Computed values

Calculations on the (10-10) surface of wurtzite GaAs in P63mc (10.3 Å film) with CHGNet 0.3.0 (machine-learned potential) yield a γ_surf of 0.21 J/m². Experimentally, GaAs (zinc-blende, F-43m) has a surface energy of 0.86 J/m² ((110) face).
Calculations on the (100) face of intermetallic W2Mo3 in No. 12 (19.2-Å-thick slab) with PBE (remark: doubtful: it includes the strain energy of another functional's geometry) yield a γ_surf of 3.10 J/m².
With PBE, we obtain for the (010) face of orthorhombic TiNiSi in No. 62 (7.3-Å-thick slab) a γ_surf of 2.53 J/m².
With PET-OMAD-S (machine-learned potential), we obtain for the (100) face of Si5C3Ge2 in No. 5 (15.3-Å-thick slab) a γ_surf of 1.85 J/m².